DFT results

Task: estimate the LDA result for Br_Cl in Cs₂CdSnCl₆ (Fm3̄m, #225) (substitution level 1/18) (remark: doubtful: it includes the strain energy of another functional's geometry).
Answer: energy of substitution 0.2 eV

Q: What does HSEsol give for Cs₂Tl₃Cl₅(010) (C2/m, #12) (4.6 Å thin film)?
A: The calculated bandgap is 4.9 eV.

Q: What does r²SCAN give for C_N in Hf₆NO (R3̄, #148) (substitution level 1/4)?
A: The electronic DOS in a window of about ±0.4 eV centered on the Fermi energy is 0.511 states/eV per atom.

Task: estimate the HSE06 result for Ta4Mo3 (P6/mmm).
Answer: enthalpy of formation 0.0 eV atom⁻¹

Task: estimate the PBEsol result for a neutral Ti vacancy (site 2 of 2) in Ti3Ir2NiInAl2 (Amm2) (27-atom cell, from the pure elements).
Answer: energy of formation 3.2 eV

Q: What does LAK give for neutral V_Se (next to 4 Sc) in MgYSc₄Se₈ (R3m, #160) (28-atom simulation cell, with respect to the elemental phases) (remark: doubtful: it includes the strain energy of another functional's geometry)?
A: The energy of formation is 4.5 eV.

Q: What does HSE06 give for B19 TiAu(100) (Pmma, #51) (4.6 Å thin film) (remark: doubtful: it includes the strain energy of another functional's geometry)?
A: The E_surf is 1.6 J/m².

Task: estimate the PBEsol result for a neutral Pt vacancy in Mo2CrPtN (P4/mmm) (30-atom cell).
Answer: electronic DOS in a window of about ±0.4 eV centered on the Fermi energy 0.829 states/eV per atom, spin polarization around the Fermi energy 0.93 %, cell spin magnetic moment 4.207 μB and largest local spin magnetic moment μ_spin 1.454 μB

Task: estimate the r²SCAN result for SrRhF₆(112̄0) (R3̄m, #166) (7.2 Å thin film).
Answer: calculated bandgap 0.6 eV

Q: What does PBEsol give for the (010) surface of InAlSe2 (P-1) (20.2 Å film)?
A: The valence band maximum below the vacuum level is 5.0 eV.

Q: What does PBEsol give for strontium lutetium oxide (Fddd, #70) (remark: doubtful: it relaxed to a cell whose proportions differ from the given one's by over 8%)?
A: The calculated largest spacing between adjacent energy levels near the Fermi level is 3.174 eV and the calculated energy separation between the highest filled and lowest empty states is 3.174 eV.

Task: estimate the HISS result for IrAlF₆(101̄0) (R3̄, #148) (7.1 Å thin film).
Answer: valence band maximum below the vacuum level 9.1 eV

Q: What does PBEsol give for TiBiSe₂ (P6̄m2, #187) (remark: doubtful)?
A: The spin polarization around the Fermi energy is 0.48 %.

Task: estimate the r²SCAN result for Cd₂ZnHg₅S₂Te₆ (Cm, #8).
Answer: Hg–neighbour distance averaged over the 4 closest atoms 2.797 Å and Zn–neighbour distance averaged over the 4 closest atoms 2.598 Å

Task: estimate the MACE-MPA-0 (machine-learned potential) result for Ba2YTaO6 (I4/m).
Answer: cell volume per atom 16 Å³/atom

Q: What does r²SCAN+D3(BJ) give for Ge substituting for Cd in Cd2SnO4 (Pbam) (1 in 8)?
A: The energy of substitution is 1.2 eV.

Q: What does r²SCAN+D3(BJ)-ATM give for Ti₄CuGa₅(101) (P4/m, #83) (13.1 Å thin film)?
A: The WF is 3.9 eV.

Task: estimate the PBEsol result for hexagonal hafnium diboride(101̄1) (10.6 Å thin film).
Answer: WF 4.3 eV
Experiment gives HfB2 (P6/mmm) a work function of 3.85 eV.

Q: What does HSE06 give for TiCoGeSi (Pmn2₁, #31) (remark: doubtful: it includes the strain energy of another functional's geometry)?
A: The enthalpy of formation is -0.3 eV atom⁻¹.

Task: estimate the HSE06 result for neutral In_Ca in Ca₂Au₃InAl₄ (P4̄m2, #115) (30-atom simulation cell, with respect to the elemental phases) (remark: doubtful: it includes the strain energy of another functional's geometry).
Answer: energy of formation 2.4 eV

Task: estimate the r²SCAN result for HfZrMo2O10 (P-1).
Answer: D_calc 4.512 g/cm^3, average nearest-neighbor distance ⟨d_NN⟩ 1.827 Å, a 5.771 Å, lattice constant b 5.815 Å, unit-cell parameter c 7.793 Å and Zr–neighbour distance averaged over the 6 closest atoms 2.108 Å

Task: estimate the r²SCAN result for Cu₂InAlTe₄ (I4̄2m, #121).
Answer: cell volume per atom 29 Å³/atom

Q: What does r²SCAN+D4 give for neutral Se_S in Ba₂Cu₂SSe₂ (C2/m, #12) (28-atom simulation cell, with respect to the elemental phases)?
A: The energy of formation is 0.6 eV.

Task: estimate the LDA result for K₂CdGeO₄(100) (I4̄, #82) (5.9 Å thin film) (remark: doubtful: it includes the strain energy of another functional's geometry).
Answer: E_surf 0.5 J/m²

Task: estimate the HSE06 result for La₄PtPd₃ (Pmm2, #25).
Answer: cell volume per atom 26 Å³/atom

Task: estimate the PBEsol+DMFT result for As_Se (site 6 of 6) in HfTiSSe₃ (P3m1, #156) (substitution level 1/18).
Answer: largest lasting magnetic moment of any d shell in the paramagnetic regime 0.051 μB and maximum instantaneous local moment of a d shell 1.463 μB

Task: estimate the r²SCAN result for IrCu₈(110) (I4/mmm, #139) (10.8 Å thin film).
Answer: electronic DOS in a window of about ±0.2 eV centered on the Fermi energy 0.426 states/eV per atom

Task: estimate the r²SCAN+D3(BJ)-ATM result for F substituting for O (4-fold site) in Ba2Sc2O5 (Cm) (1 in 20).
Answer: cell spin magnetic moment 1 μB and largest local spin magnetic moment μ_spin 0.065 μB

Q: What does SCAN+rVV10 give for Be substituting for Ga (next to 3 As and 1 P) in InGa3PAs3 (Pmm2) (1 in 12)?
A: The calculated largest spacing between adjacent energy levels near the Fermi level is 0.864 eV and the calculated energy separation between the highest filled and lowest empty states is 0.000 eV.

Q: What does HSE03 give for a neutral Ir vacancy in Sr2CaIr (Pnma) (32-atom cell)?
A: The electronic DOS in a window of about ±0.4 eV centered on the Fermi energy is 0.547 states/eV per atom.

Q: What does PET-OMat-S (machine-learned potential) give for AuCoS2 (R-3m)?
A: The lowest optical phonon frequency at Γ (imaginary shown as negative) is 92.36 cm^-1.

Task: estimate the B3LYP result for S_N in Ba₃NiN₂O (P4/mmm, #123) (substitution level 1/8) (remark: doubtful).
Answer: largest local spin magnetic moment μ_spin 1.128 μB